First-principles data

compound & space group & case & method & result \\
\hline
MnFe6PtNi2 & P4mm & Co substituting for Fe (next to 4 Fe and 8 Ni), 8.33% Co & PBEsol+DMFT & largest lasting moment of a d shell in the paramagnet 3.305 μB; largest instantaneous moment of a d shell 3.544 μB \\
MnFe2Si & Fm-3m & Zn_Mn, 25% Zn & PBEsol+DMFT & largest lasting moment of a d shell in the paramagnet 2.458 μB; largest instantaneous moment of a d shell 2.855 μB \\
Ta6Fe7 & R-3m & (10-11) surface, 8.2 Å film & PBEsol+DMFT & largest lasting moment of a d shell in the paramagnet 1.978 μB; largest instantaneous moment of a d shell 2.460 μB; mass enhancement of the quasiparticles 2.332 \\
V5Mn6Si (010) & Cmmm & 6.0 Å film & PBEsol+DMFT & largest lasting moment of a d shell in the paramagnet 0.862 μB; largest instantaneous moment of a d shell 2.210 μB; mass enhancement of the quasiparticles 1.695 \\
hexagonal perovskite barium nickelate & - & Lu_Ba, 1 in 6 & PBEsol+DMFT & largest lasting moment of a d shell in the paramagnet 0.951 μB; largest instantaneous moment of a d shell 1.327 μB \\
NaSr2RuO6 & P2_1/c & Ru_Na^0, 40-atom cell & PBEsol+DMFT & largest lasting moment of a d shell in the paramagnet 2.396 μB; largest instantaneous moment of a d shell 2.714 μB \\
W2MoSiC4 & P3m1 & N_C (next to 3 Mo and 1 W), 1 in 16 & PBEsol+DMFT & largest lasting moment of a d shell in the paramagnet 0.197 μB; largest instantaneous moment of a d shell 1.771 μB \\
MnO2 & Pnnm & neutral F interstitial, 24-atom cell & PBEsol+DMFT & largest lasting moment of a d shell in the paramagnet 2.892 μB; largest instantaneous moment of a d shell 3.105 μB \\
CaNb3O8 & Cm & - & PBEsol+DMFT & largest lasting moment of a d shell in the paramagnet 0.259 μB; largest instantaneous moment of a d shell 1.419 μB; mass enhancement of the quasiparticles 1.172 \\
Sc2Ti2CBi2 (001) & I4/mmm & 14.9 Å film & PBEsol+DMFT & largest lasting moment of a d shell in the paramagnet 0.280 μB; largest instantaneous moment of a d shell 1.639 μB; mass enhancement of the quasiparticles 1.162 \\
MnCo5Ga6 & Immm & Mn_Co^0 (site 1 of 3), 24-atom cell & PBEsol+DMFT & largest lasting moment of a d shell in the paramagnet 1.759 μB; largest instantaneous moment of a d shell 2.485 μB \\
KFeMo2O8 & P-3m1 & - & PBEsol+DMFT & largest lasting moment of a d shell in the paramagnet 4.642 μB; largest instantaneous moment of a d shell 4.678 μB \\
ScNi2Al2 & P4/nmm & - & PBEsol+DMFT & largest lasting moment of a d shell in the paramagnet 0.058 μB; largest instantaneous moment of a d shell 0.975 μB; mass enhancement of the quasiparticles 1.109 \\
SrTiVO5 & C2/c & - & PBEsol+DMFT & largest lasting moment of a d shell in the paramagnet 0.927 μB; largest instantaneous moment of a d shell 1.573 μB \\
Hf3MoC2N2 & C2 & - & PBEsol+DMFT & largest lasting moment of a d shell in the paramagnet 0.220 μB; largest instantaneous moment of a d shell 1.738 μB; mass enhancement of the quasiparticles 1.143 \\
Fe5B2 & Cmmm & - & PBEsol+DMFT & largest lasting moment of a d shell in the paramagnet 2.012 μB; largest instantaneous moment of a d shell 2.467 μB \\